Simulation summary

| crystal | symmetry | case | functional | remark | result |
|---|---|---|---|---|---|
| tetragonal BaCd2PtSi | I4mm | - | optB86b-vdW | - | D(E) averaged from about 0.2 eV below to about 0.2 eV above EF 0.457 states/eV per atom |
| trigonal Sn3SeS5 | P3m1 | -0.75% biaxial strain parallel to (0001) | rVV10 | - | theoretical direct gap Eg,dir 0.816 eV |
| tetragonal InTiGa2 | P4/mmm | - | HSE03 | without LO-TO splitting | highest Γ-point phonon frequency 220 cm^-1 |
| rhombohedral MgSc2O4 | R3m | lattice fixed to that of MgGa2O4 | r2SCAN | - | average distance from each atom to its closest neighbor 1.933 Å; avg. 1NN shell distance (Sc site) 2.006 Å |
| monoclinic In2SbGaAlAs5 | Cm | - | HSE06 | - | theoretical band gap Eg 0.67 eV |
| trigonal Ta2NbTi3C3 | P3m1 | - | PBEsol | - | mean atomic volume 13.2 Å3/atom |
| ZrSnO4 | P212121 | - | r2SCAN | - | static k value 19.3 |
| cubic LiYPdSi | F-43m | - | PET-OMat-S (machine-learned potential) | - | B0 96 GPa |